DFT results

methylated amorphous SiO₂ as a model for SiOCH, with 2.8 Si–CH₃ nm⁻² and 1.4 OH nm⁻², reaction O-H* + Ru(EtCp)2 → O-Ru(EtCp)* + EtCpH (Ru(EtCp)2 = bis(ethylcyclopentadienyl)ruthenium) at a full inhibitor layer of butanoic acid (bound by nPrCOOH + OH* → C4H7O2* + H2O; 0.7 per nm²), lateral cell area 1.45 nm², under 10 Pa of gas; transition-state theory on rev-vdW-DF2//r2SCAN+rVV10 (remark: not checked against measurements; one patch of a glass that a learned potential made; the slab may have a lower form; with estimated vibrations); log10 of the site-normalised net rate (s⁻¹) at 150 °C, parallel reactions not considered -25.2; log10 of the site-normalised net rate (s⁻¹) at 250 °C, parallel reactions not considered -19.6; log10 of the site-normalised net rate (s⁻¹) at 350 °C, parallel reactions not considered -15.9
NH₂/NH-terminated amorphous Si₃N₄ (4.3 NH₂/nm², 4.3 NH/nm²), reaction N-H* + MoO2Cl2 → N-MoO2Cl* + HCl at a full inhibitor layer of CF3COOH (bound by CF3COOH + NH2* → C2O2F3* + NH3; 3.4 per nm²), lateral cell area 1.16 nm², under 10 Pa of gas; transition-state theory on optB88-vdW//r2SCAN+rVV10 (remark: not checked against measurements; its edge-sharing tetrahedra may be unusually reactive; one patch of a glass that a learned potential made; the slab has a lower form; with estimated vibrations); log10 of the site-normalised net rate (s⁻¹) at 250 °C, parallel reactions not considered -5.3; log10 of the site-normalised net rate (s⁻¹) at 400 °C, parallel reactions not considered -4.3; log10 of the site-normalised net rate (s⁻¹) at 550 °C, parallel reactions not considered -3.6
bare ruthenium(0001), reaction Ru(tmm)(CO)3 → Ru(tmm)(CO)2* + CO* (Ru(tmm)(CO)3 = tricarbonyl(trimethylenemethane)ruthenium) at a full inhibitor layer of butylamine (bound by BuNH2 → C4H10N* + ½ H2; 2.5 per nm²), lateral cell area 1.57 nm², under 10 Pa of gas; transition-state theory on r2SCAN+rVV10 (remark: not checked against measurements; from a constrained structure, not a true saddle; the inhibitors move aside, over an unknown barrier; the rate leaves out the wait in a deeper state, so may be far too fast; the top may be a constrained point on the way into the layer; with estimated vibrations); log10 of the site-normalised net rate (s⁻¹) at 150 °C, parallel reactions not considered -4.2; log10 of the site-normalised net rate (s⁻¹) at 250 °C, parallel reactions not considered -3.6; log10 of the site-normalised net rate (s⁻¹) at 350 °C, parallel reactions not considered -3.1
bare W(110), reaction TaCl5 → TaCl4* + Cl* at a full inhibitor layer of butanethiol (bound by BuSH → C4H9* + S* + ½ H2; 2.7 per nm²), less one molecule per cell,, 1.48 nm² cell, gas at 10 Pa; transition-state theory on optB88-vdW//r2SCAN+rVV10 (remark: not checked against measurements; an unconfirmed saddle; the inhibitors move aside, over an unknown barrier; the product can fall back, so it assumes a further step that takes 1 s; with estimated vibrations); log10 of the site-normalised net rate (s⁻¹) at 250 °C, parallel reactions not considered -2.9; log10 of the site-normalised net rate (s⁻¹) at 400 °C, parallel reactions not considered -2.2; log10 of the site-normalised net rate (s⁻¹) at 550 °C, parallel reactions not considered -1.8
amorphous Al₂O₃ film surface with an areal OH density of 7.2/nm², reaction O-H* + MoO2Cl2 → O-MoO2Cl* + HCl at a full inhibitor layer of butylphosphonic acid (bound by BuPO3H2 + OH* → PC4H10O3* + H2O; 5.4 per nm²), lateral cell area 1.11 nm², under 10 Pa of gas; transition-state theory on HSE06-D3(BJ)//r2SCAN+rVV10 (remark: not checked against measurements; from a constrained structure, not a true saddle; one patch of a glass that a learned potential made; the final products' energy is unknown; the reference layer relaxed to a lower form; the slab has a lower form; with estimated vibrations); log10 of the site-normalised net rate (s⁻¹) at 250 °C, parallel reactions not considered -51.3; log10 of the site-normalised net rate (s⁻¹) at 400 °C, parallel reactions not considered -39.9; log10 of the site-normalised net rate (s⁻¹) at 550 °C, parallel reactions not considered -32.6
amorphous HfO₂ film surface with an areal OH density of 6.7/nm², reaction O-H* + Hf(MeCp)2Me(OMe) → O-Hf(MeCp)2Me* + MeOH (Hf(MeCp)2Me(OMe) = methoxo(methyl)bis(methylcyclopentadienyl)hafnium) at a full inhibitor layer of butanethiol (bound by BuSH + OH* → C4H9S* + H2O; 3.3 per nm²), lateral cell area 1.19 nm², under 10 Pa of gas; transition-state theory on optB88-vdW//r2SCAN+rVV10 (remark: not checked against measurements; a surface atom is drawn up, over an unknown barrier; an unconfirmed saddle; one patch of a glass that a learned potential made; other bonds change too; the separated products may be too high; with estimated vibrations); log10 of the site-normalised net rate (s⁻¹) at 150 °C, parallel reactions not considered -11.2; log10 of the site-normalised net rate (s⁻¹) at 250 °C, parallel reactions not considered -9.8; log10 of the site-normalised net rate (s⁻¹) at 350 °C, parallel reactions not considered -9.0
bare TiN(100), reaction [C5H7O2]* + Mo(PhEt)2 → [C5H7O2]Mo(PhEt)* + PhEt (Mo(PhEt)2 = bis(ethylbenzene)molybdenum) at a full inhibitor layer of acetylacetone (enol) (bound by Hacac → C5H7O2* + ½ H2; 3.4 per nm²), less one molecule per cell,, 1.78 nm² cell, gas at 10 Pa; transition-state theory on optB88-vdW//r2SCAN+rVV10 (remark: not checked against measurements; from a constrained structure, not a true saddle; its electronic state is in doubt; with estimated vibrations); log10 of the site-normalised net rate (s⁻¹) at 150 °C, parallel reactions not considered -26.0; log10 of the site-normalised net rate (s⁻¹) at 250 °C, parallel reactions not considered -21.4; log10 of the site-normalised net rate (s⁻¹) at 350 °C, parallel reactions not considered -18.2
bare Cu(111), reaction [C2F3O2]* + HfCl4 → Cl* + [C2F3O2]HfCl3* at a full inhibitor layer of CF3COOH (bound by CF3COOH → C2O2F3* + ½ H2; 6.1 per nm²), less one molecule per cell,, 1.48 nm² cell, gas at 10 Pa; transition-state theory on r2SCAN+rVV10 (remark: not checked against measurements; from a constrained structure, not a true saddle; the product can fall back, so it assumes a further step that takes 1 s; the top may be a constrained point on the way into the layer; with estimated vibrations); log10 of the site-normalised net rate (s⁻¹) at 150 °C, parallel reactions not considered 0.9; log10 of the site-normalised net rate (s⁻¹) at 250 °C, parallel reactions not considered -1.6; log10 of the site-normalised net rate (s⁻¹) at 350 °C, parallel reactions not considered -3.2
bare molybdenum(110), reaction [O]* + MoO2(acac)2 → acac* + [O]MoO2(acac) (MoO2(acac)2 = bis(acetylacetonato)dioxomolybdenum) at a full inhibitor layer of acetic acid (bound by AcOH → C2H3O* + O* + ½ H2; 3.9 per nm²), lateral cell area 1.54 nm², under 10 Pa of gas; transition-state theory on r2SCAN+rVV10 (remark: not checked against measurements; no saddle was found; the products lie above the transition state; with estimated vibrations); log10 of the site-normalised net rate (s⁻¹) at 150 °C, parallel reactions not considered -51.2; log10 of the site-normalised net rate (s⁻¹) at 250 °C, parallel reactions not considered -37.4; log10 of the site-normalised net rate (s⁻¹) at 350 °C, parallel reactions not considered -28.0